formula; symmetry; theory; energy measured from that of the Pm ordering with an unlike-pair fraction of 67% [meV atom⁻¹]
InGa2NAsP; #8; r2SCAN; 5.632